HSE06 gives K1 Li2 Sb1 (No. 59) a calculated smallest direct band-gap energy Eg,dir of 1.48 eV, a ρ of 2.64 g/cm³ and a decomposition energy ΔEd (compound minus competing phases) of -14 meV per atom.
HSE06 predicts that scheelite-type HfGeO4 has a calculated smallest direct band-gap energy Eg,dir of 6.31 eV.
HSE06 predicts that Pt3 Rb2 S4 (No. 69) has a calculated smallest direct band-gap energy Eg,dir of 2.64 eV and a ρ of 6.29 g/cm³.
r2SCAN+U predicts that F6 Mn1 Pd2 (No. 3) has a calculated smallest direct band-gap energy Eg,dir of 1.35 eV.
HSE06 gives Ni3 S8 Zr4 (No. 156) a calculated smallest direct band-gap energy Eg,dir of 1.08 eV.
HSE06 predicts that Al3 B1 O6 (No. 31) has a calculated smallest direct band-gap energy Eg,dir of 7.79 eV, a ρ of 3.73 g/cm³ and a decomposition energy ΔEd (compound minus competing phases) of 75 meV per atom.
HSE06 gives rhombohedral perovskite LaAlO3 a calculated smallest direct band-gap energy Eg,dir of 5.38 eV. Experimentally, LaAlO3 (R-3c) has a band gap of 5.6 eV (perovskite).
HSE06 predicts that Cu1 K1 Mo1 S4 (No. 82) has a calculated smallest direct band-gap energy Eg,dir of 2.37 eV.
HSE06 gives Ca1 N6 (No. 70) a calculated smallest direct band-gap energy Eg,dir of 4.76 eV.
r2SCAN+U gives F6 Mn2 Na1 (No. 43) a calculated smallest direct band-gap energy Eg,dir of 1.11 eV.
HSE06 predicts that ordered K0.5Na0.5HgCl3 (No. 31) has a calculated smallest direct band-gap energy Eg,dir of 3.93 eV.
HSE06 gives RbTlBr2 (R-3m) a calculated smallest direct band-gap energy Eg,dir of 4.17 eV.
HSE06 gives Br2 F1 Lu1 (No. 194) a calculated smallest direct band-gap energy Eg,dir of 5.24 eV.
HSE06 predicts that F6 Pb2 Zn1 (No. 139) has a calculated smallest direct band-gap energy Eg,dir of 6.09 eV, a ρ of 7.76 g/cm³ and a decomposition energy ΔEd (compound minus competing phases) of 37 meV per atom.
r2SCAN+rVV10 predicts that Br1 Ga1 Se1 (No. 156) has a calculated smallest direct band-gap energy Eg,dir of 1.98 eV.
HSE06 gives Na2SiO3 (Cmc21) a calculated smallest direct band-gap energy Eg,dir of 5.99 eV and a ρ of 2.62 g/cm³. When Na2SiO3 (Cmc21) is measured, the density is 2.614 g/cm³.
HSE06 predicts that O6 Re1 Sr2 Ti1 (No. 123) has a calculated smallest direct band-gap energy Eg,dir of 2.38 eV and a ρ of 6.91 g/cm³.
HSE06 gives Hg1 Se4 Tl2 (No. 36) a calculated smallest direct band-gap energy Eg,dir of 0.73 eV.
HSE06 predicts that Bi3 Hf3 Ir2 Rh1 (No. 156) has a calculated smallest direct band-gap energy Eg,dir of 0.36 eV.
HSE06 gives ordered PbAu2Se0.5S1.5 (No. 5) a calculated smallest direct band-gap energy Eg,dir of 2.02 eV.
HSEsol gives Tl3NbSe4 (I-43m) a calculated smallest direct band-gap energy Eg,dir of 2.55 eV, a ρ of 7.11 g/cm³ and a decomposition energy ΔEd (compound minus competing phases) of 0 meV per atom.
HSE06 predicts that La1 Lu1 Se3 (No. 63) has a calculated smallest direct band-gap energy Eg,dir of 1.70 eV, a ρ of 6.83 g/cm³ and a decomposition energy ΔEd (compound minus competing phases) of -8 meV per atom.
r2SCAN gives HgMoO4 (C2/c) a calculated smallest direct band-gap energy Eg,dir of 2.83 eV.
r2SCAN+rVV10 gives As1 Ba3 I3 (No. 198) a calculated smallest direct band-gap energy Eg,dir of 1.69 eV.